Computed values

- electron-attachment-induced fragmentation of vapor-phase HfCl3(NC4H8) into HfCl2(NC4H8)⁻ and neutral Cl, ligand: pyrrolidino: ωB97M-V//ωB97X-D3(BJ) (remark: not checked against measurements) thermodynamic energy threshold E_thr at 0 K 4.49 eV
- gas-phase dissociative electron attachment e⁻ + Si(NMe2)2(OiPr) → Si(NMe2)(OiPr) + NMe2⁻: B2GP-PLYP-D3(BJ)//ωB97X-D3(BJ) (remark: not checked against measurements) thermodynamic energy threshold E_thr at 0 K 1.43 eV